Calculated properties

crystal & space group & experiment & theory & remark & magnetic moment [μB per atom] \\
\hline
CeYAu$_4$In$_2$ & P4/mmm & - & GGA-PBEsol & doubtful & 0.08 \\
GdAu6Si2 & P4/mmm & - & SCAN+rVV10 & doubtful: it relaxed to a cell whose proportions differ from the given one's by over 8% & 0.79 \\
Mn$_3$Ga & P6$_3$/mmc & Mn3Ga (D022, I4/mmm): saturation moment per atom 0.26 μB & DFT-LDA & not the ground state & 0.58 \\
Fe4Ni5 & I4/mmm & - & DFT-LDA & - & 1.54 \\